Computed values

At the RPBE level, cubic ordered BaZr0.5Ti0.5O3 [Fm-3m, no. 225] (uniaxially strained by -1.5% along [111]) (remark: doubtful: the result may have an error that comes from the set-up or the analysis) shows an electron effective mass of 0.63 m_0. At the rSCAN level, tetragonal ordered Hf0.5Ti0.5O2 [I-4m2, no. 119] (sheared by +0.75% between the [110] and [001] axes) (remark: doubtful: the cells may differ in a second way, such as a distortion that only some of them made, so their differences needn't come from the stated change) shows an electron effective mass of 1.05 m_0. In the lab, SiO2 (amorphous) shows an electron mass of 0.5 m_e (film, tunnelling effective mass, thermally grown thin oxide, Fowler-Nordheim tunnelling). At the PBE level, low quartz (SiO2) ((0001) biaxial strain, ε∥ = +1%, ε⊥ = 0) (remark: doubtful: the differences between the cells may be largely numerical noise or rounding) shows an electron effective mass of 0.54 m_0. According to LDA, rhombohedral Bi3SbS3Te3 [R3m, no. 160] has an electron effective mass of 0.34 m_0. According to PW91, tetragonal Na3NbO8 [I-42m, no. 121] (under biaxial strain of +1% in the (001) plane) has an electron effective mass of 2.39 m_0. At the LDA level, rhombohedral ordered Si0.5Ge0.5 [R-3m, no. 166] (uniaxially strained by +1% along [0001]) (remark: doubtful: the gap is so narrow that the bands may be inverted) shows an electron effective mass of 0.19 m_0. At the PBE+U level, rhombohedral Li2VNbO6 [R-3, no. 148] shows an electron effective mass of 0.60 m_0. At the PBE level, monoclinic LaPb2TaO6 [C2/m, no. 12] (under biaxial strain of +1.5% in the (001) plane) shows an electron effective mass of 0.35 m_0. According to r2SCAN+D3(BJ), Al2SeS [P3m1] has an electron effective mass of 0.53 m_0. At the PBE+D3 level, rhombohedral perovskite CsGeBr3 shows an electron effective mass of 0.19 m_0. According to PBE, Mg2ZrO4 [Imma] has an electron effective mass of 1.17 m_0. According to r²SCAN, tetragonal Tl2CsScF6 [I4/m, no. 87] has an electron effective mass of 0.54 m_0.